First-principles data

Ti (P63/mmc), close-packed steps (A and B in turn) on the (0001) surface, unreconstructed, one layer high
functional: GGA-PBEsol
remark: not checked against measurements; fitted to a few narrow terraces
step-step interaction coefficient A (energy per unit length A/w², terrace width w): 408 meV Å

W (Im-3m), step along [1-10] on the (110) surface, unreconstructed, one layer high
functional: GGA-PBEsol
remark: not checked against measurements; not resolved from the numerical error
step-step interaction coefficient A (energy per unit length A/w², terrace width w): -157 meV Å